At the r²SCAN+D3(BJ) level, a Rb atom occupying a Cs lattice site (Rb(Cs)) in Cs2TaBr2I4 (C2/m, No. 12) (site fraction 1/8) shows a ΔE_sub of 0.25 eV.
At the r2SCAN meta-GGA level, a N atom occupying an O lattice site (N(O)) (site 2 of 3) in CsTaP2O8 (C2/m, No. 12) (site fraction 1/24) shows a ΔE_sub of 5.46 eV.
At the AM05 level, a Sn atom occupying a Si lattice site (Sn(Si)) in Hf3Si2 (P4/mbm, No. 127) (site fraction 1/12) (remark: doubtful: it includes the strain energy of another functional's geometry) shows a ΔE_sub of 1.72 eV.
According to DFT (PBEsol), Au substituting for Ir (next to 4 In and 8 Ir) in Ir6InAl (P4/mmm) (1 in 24) has a ΔE_sub of 0.03 eV.